Calculated properties

the gas-phase ion-pair formation e⁻ + GaH2(NHMe) → GaH(NHMe)⁺ + H⁻ + e⁻ by PBE0-D3(BJ)//ωB97X-D3(BJ) (remark: not checked against measurements) -> thermochemical threshold energy at 0 K 9.44 eV
the gas-phase dissociative electron attachment e⁻ + AlH2Me → AlH2⁻ + CH3 by CCSD(T)//ωB97X-D3(BJ) (remark: not checked against measurements) -> thermochemical threshold energy at 0 K 2.38 eV
the gas-phase ion-pair formation e⁻ + Be(OH) → Be⁺ + OH⁻ + e⁻ by CCSD(T)//ωB97X-D3(BJ) (remark: not checked against measurements) -> thermochemical threshold energy at 0 K 12.01 eV
H⁺ fragment ion production via e⁻ + CHF2OCH3 → CH3OCF2 + H⁺ + 2e⁻ in the gas phase, parent molecule: difluoromethyl methyl ether by CCSD(T)//ωB97X-D3(BJ) -> thermochemical threshold energy at 0 K 18.03 eV
the gas-phase ion-pair formation e⁻ + SiCl4(PMe3) → SiCl4⁻ + PMe3⁺ + e⁻ by PBE0-D3(BJ)//ωB97X-D3(BJ) (remark: not checked against measurements) -> thermochemical threshold energy at 0 K 7.12 eV
O-atom loss on electron ionization of gaseous ReOF (products: ReF⁺ + O + 2 e⁻) by PBE0-D3(BJ)//ωB97X-D3(BJ) (remark: not checked against measurements) -> thermochemical threshold energy at 0 K 14.68 eV
the gas-phase dissociative ionization e⁻ + AlH(iPr) → AlH + iPr⁺ + 2 e⁻ by CCSD(T)//ωB97X-D3(BJ) (remark: not checked against measurements) -> thermochemical threshold energy at 0 K 8.91 eV
the gas-phase dissociative electron attachment e⁻ + SiMe3F → SiMe3⁻ + F by ωB97M-V//ωB97X-D3(BJ) (remark: not checked against measurements) -> thermochemical threshold energy at 0 K 6.01 eV
the gas-phase ion-pair formation e⁻ + ZnCl(NC4H8) → ZnCl⁻ + NC4H8⁺ (rearranged) + e⁻, ligand: pyrrolidino by ωB97M-V//ωB97X-D3(BJ) (remark: not checked against measurements) -> thermochemical threshold energy at 0 K 5.82 eV
gas-phase negative ion formation via e⁻ + Hf(O)H → HfO + H⁻ by CCSD(T)//ωB97X-D3(BJ) (remark: not checked against measurements) -> thermochemical threshold energy at 0 K 1.36 eV
the gas-phase dissociative ionization e⁻ + GaMe2(StBu) → GaMe2⁺ + StBu + 2 e⁻ by PBE0-D3(BJ)//ωB97X-D3(BJ) (remark: not checked against measurements) -> thermochemical threshold energy at 0 K 9.46 eV
gas-phase dissociative ionization e⁻ + P(iPr)Cl2 → P(iPr)Cl + Cl⁺ + 2 e⁻ by B2GP-PLYP-D3(BJ)//ωB97X-D3(BJ) (remark: not checked against measurements) -> thermochemical threshold energy at 0 K 16.28 eV